At the r²SCAN+SOC level, C6 Mo1 Nb2 Ta1 Ti2 [C2] (remark: doubtful: the cell and its end members may not have kept one structure) shows a formation energy referenced to the Imm2 phases of TiTaNbC₃ and TiMoNbC₃ of -3.665 meV per atom.